DFT results

crystal; space group; system; theory; remark; result
C6H8Cl2N2Ni; P2/c; -; r²SCAN+rVV10; doubtful; hole eff. mass (directional harmonic avg.) 2.581 m_0
Ba2UNiO6; Fm-3m; -; HSE06; doubtful; hole eff. mass (directional harmonic avg.) 1.176 m_0
PtZr2S3Se3; R3, no. 146; -; EV93; -; "hole eff. mass (directional harmonic avg.) 0.514 m_0; median optical transition energy E_med 2.976 eV"
Pb2Mg4SSe5; P3m1; on the lattice of Pb2Cd4SSe5; r²SCAN; -; hole eff. mass (directional harmonic avg.) 1.381 m_0